binary-encounter-Bethe (BEB) theory on G0W0 levels//ωB97X-D3(BJ) predicts that gaseous Y(NH2) (name: amidoyttrium) (remark: not checked against measurements) has an electron-impact ionization rate coefficient (Maxwellian electrons, kT = 2 eV) of 3.8e-15 m³/s, an electron-impact ionization rate coefficient (Maxwellian electrons, kT = 3 eV) of 1.4e-14 m³/s, an electron-impact ionization rate coefficient (Maxwellian electrons, kT = 5 eV) of 4.4e-14 m³/s and an electron-impact ionization rate coefficient (Maxwellian electrons, kT = 10 eV) of 1.2e-13 m³/s.
binary-encounter-Bethe (BEB) theory on G0W0 levels//ωB97X-D3(BJ) gives gaseous GeMe(OMe)2 (name: dimethoxo(methyl)germanium) (remark: not checked against measurements) an electron-impact ionization rate coefficient (Maxwellian electrons, kT = 2 eV) of 4.4e-16 m³/s, an electron-impact ionization rate coefficient (Maxwellian electrons, kT = 3 eV) of 3.3e-15 m³/s, an electron-impact ionization rate coefficient (Maxwellian electrons, kT = 5 eV) of 2.1e-14 m³/s and an electron-impact ionization rate coefficient (Maxwellian electrons, kT = 10 eV) of 1.1e-13 m³/s.
binary-encounter-Bethe (BEB) theory on G0W0 levels//ωB97X-D3(BJ) gives gaseous MgCl(NEt2) (name: chloro(diethylamido)magnesium) (remark: not checked against measurements) an electron-impact ionization rate coefficient (Maxwellian electrons, kT = 2 eV) of 7.1e-16 m³/s, an electron-impact ionization rate coefficient (Maxwellian electrons, kT = 3 eV) of 5e-15 m³/s, an electron-impact ionization rate coefficient (Maxwellian electrons, kT = 5 eV) of 3e-14 m³/s and an electron-impact ionization rate coefficient (Maxwellian electrons, kT = 10 eV) of 1.5e-13 m³/s.
binary-encounter-Bethe (BEB) theory on G0W0 levels//ωB97X-D3(BJ) predicts that gaseous MoCp2(OMe) (name: bis(cyclopentadienyl)(methoxo)molybdenum) (remark: not checked against measurements) has an electron-impact ionization rate coefficient (Maxwellian electrons, kT = 2 eV) of 3e-15 m³/s, an electron-impact ionization rate coefficient (Maxwellian electrons, kT = 3 eV) of 1.5e-14 m³/s, an electron-impact ionization rate coefficient (Maxwellian electrons, kT = 5 eV) of 6.9e-14 m³/s and an electron-impact ionization rate coefficient (Maxwellian electrons, kT = 10 eV) of 2.9e-13 m³/s.
binary-encounter-Bethe (BEB) theory on G0W0 levels//ωB97X-D3(BJ) gives gaseous Hf(NHtBu)(OMe)3 (name: (tert-butylamido)trimethoxohafnium) (remark: not checked against measurements) an electron-impact ionization rate coefficient (Maxwellian electrons, kT = 2 eV) of 8.8e-16 m³/s, an electron-impact ionization rate coefficient (Maxwellian electrons, kT = 3 eV) of 6.9e-15 m³/s, an electron-impact ionization rate coefficient (Maxwellian electrons, kT = 5 eV) of 4.4e-14 m³/s and an electron-impact ionization rate coefficient (Maxwellian electrons, kT = 10 eV) of 2.3e-13 m³/s.
binary-encounter-Bethe (BEB) theory on Hartree-Fock orbitals with an ωB97M-V threshold gives gaseous MoCl5(py) (name: pentachloro(pyridine)molybdenum) (remark: not checked against measurements; its ionization threshold is unsure) an electron-impact ionization rate coefficient (Maxwellian electrons, kT = 2 eV) of 5.3e-16 m³/s, an electron-impact ionization rate coefficient (Maxwellian electrons, kT = 3 eV) of 4.9e-15 m³/s, an electron-impact ionization rate coefficient (Maxwellian electrons, kT = 5 eV) of 3.6e-14 m³/s and an electron-impact ionization rate coefficient (Maxwellian electrons, kT = 10 eV) of 2e-13 m³/s.
binary-encounter-Bethe (BEB) theory on G0W0 levels//ωB97X-D3(BJ) predicts that gaseous BCl2(NHMe) (name: dichloro(methylamino)borane) (remark: not checked against measurements) has an electron-impact ionization rate coefficient (Maxwellian electrons, kT = 2 eV) of 2.4e-16 m³/s, an electron-impact ionization rate coefficient (Maxwellian electrons, kT = 3 eV) of 2.3e-15 m³/s, an electron-impact ionization rate coefficient (Maxwellian electrons, kT = 5 eV) of 1.7e-14 m³/s and an electron-impact ionization rate coefficient (Maxwellian electrons, kT = 10 eV) of 9.3e-14 m³/s.
binary-encounter-Bethe (BEB) theory on G0W0 levels//ωB97X-D3(BJ) predicts that gaseous Te(NEt2)(OH) (name: (diethylamido)(hydroxo)tellurium) (remark: not checked against measurements) has an electron-impact ionization rate coefficient (Maxwellian electrons, kT = 2 eV) of 1e-15 m³/s, an electron-impact ionization rate coefficient (Maxwellian electrons, kT = 3 eV) of 6.3e-15 m³/s, an electron-impact ionization rate coefficient (Maxwellian electrons, kT = 5 eV) of 3.5e-14 m³/s and an electron-impact ionization rate coefficient (Maxwellian electrons, kT = 10 eV) of 1.6e-13 m³/s.